Simulation summary

r²SCAN+rVV10 predicts that one H2O molecule in BSG (Si30B8O72, B:Si = 4:15) (lowest-energy interstitial site of one cell, centre 2.14 Å from the nearest pristine host atom, shortest contact with the host O···B 1.79 Å, static configuration) (remark: the glass is a bond-switching model) has a guest harm. vib. freq. (highest, glass fixed) of 3760 cm-1, a rigid-host harmonic frequency ω of guest mode 2 (in descending order of frequency) of 3670 cm-1, a guest harm. vib. freq. (3rd highest, glass fixed) of 1570 cm-1, a harmonic wavenumber ν̃ of the 4th highest guest mode in a rigid glass matrix of 720 cm-1, a harmonic wavenumber ν̃ of the 5th highest guest mode in a rigid glass matrix of 620 cm-1 and a harmonic wavenumber ν̃ of the 6th highest guest mode in a rigid glass matrix of 320 cm-1.